According to hybrid DFT (HSE06), Bi2 Ge2 O7 [C2/m] has a ⟨d⟩ from the Ge site to its 4 NNs of 1.752 angstrom.